Calculated properties

r²SCAN with half a core hole predicts that an O atom (neighbours Ga at 1.86 Å (which has 4 O), Zn at 1.98 Å (5 O), Ga at 2.09 Å (6 O), In at 2.39 Å (3 O); 3.49 Å from the defect) at an O vacancy (charge 0; the missing O was bonded to 1 In, 1 Ga and 2 Zn; nearest metals In at 1.5 Å, Ga at 1.8 Å, Zn at 2.2 Å, Zn at 2.7 Å and Ga at 3.5 Å) in amorphous InGaZnO₄ cooled from the melt at 3 K/ps (broadening width 1 eV, energies corrected to reproduce the experimental peak in ZnO) (remark: not checked against measurements; a learned potential made the glass; includes a lasting rearrangement of the glass) has a peak cross-section of the O K-edge absorption (1st of 2 peaks) of 1.28 Mb and a peak cross-section of the O K-edge absorption (2nd of 2 peaks) of 0.93 Mb.